First-principles data

tetragonal Mn-Fe-Pd-Ni compound MnFePd3Ni3 (space group P-4m2, tetragonal), +2% biaxial strain in (001), no Poisson relaxation by GGA-PBEsol -> nearest-neighbor distance averaged over all atoms 2.576 angstrom, minimum distance from Pd to its nearest neighbors 2.565 angstrom, longest Pd–neighbour distance in the first coordination sphere 2.731 angstrom